DFT results

Within GIPAW in r2SCAN-L, on the structure from r2SCAN, ZnAlON (Pmc21, No. 26) (element: Al) is found to have an Al-27 NMR chemical shift averaged over sites of 100 ppm and a maximum span Ω of the ²⁷Al magnetic shielding tensor of 73 ppm.